DFT results

Ti(10-10) slab (space group P6/mmm), 18.5 Å slab; PBE; specific surface energy: 2.40 J m-2 [measured: Ti (phase not stated): mean surface energy 1.7 J/m² (high temperature, printed temperature unit doubtful)]
NbGaC2 (space group P-3m1), (11-20) surface, 3.5 Å film; PET-MAD-S 1.6 (machine-learned potential); specific surface energy: 1.80 J m-2